| formula | space group | case | theory | (PF/τ)_max (300 K, abs(S) ≥ 100 μV/K) [×10¹⁰ W/(m K² s)] | (PF/τ)_max (600 K, abs(S) ≥ 100 μV/K) [×10¹⁰ W/(m K² s)] | (PF/τ)_max (900 K, abs(S) ≥ 100 μV/K) [×10¹⁰ W/(m K² s)] |
|---|---|---|---|---|---|---|
| MgS | R3m | conduction-band electrons | HSE06+SOC | 2.1 | 5.7 | 14 |